hydroxylated α-quartz SiO2(0001) (9.7 geminal silanols/nm²), ordered monolayer of the silanetriol C11H27NO3Si (O-H* + R-Si(OH)3 → O-Si(OH)2R* + H2O, R = 11-aminoundecyl), molecules packed at 4.87 per nm², 1 to a cell / optB88-vdW on rev-vdW-DF2 geometries (remark: not checked against measurements; the silanes aren't cross-linked; includes a rearrangement of the surface) / per-molecule reaction energy ΔEr (from the uncoated surface and gaseous reactant, ΔEr < 0 favorable): -1.90 eV
bare wurtzite ZnO(10-10), ordered monolayer of the phosphonic acid C10H6F17O3P (R-PO(OH)2 → RPO3H* + H*, R = 1H,1H,2H,2H-perfluorodecyl, H* on a surface anion), 1.99 molecules per nm², 1 per cell / r²SCAN+rVV10 on rev-vdW-DF2 geometries (remark: not checked against measurements) / per-molecule reaction energy ΔEr (from the uncoated surface and gaseous reactant, ΔEr < 0 favorable): -4.26 eV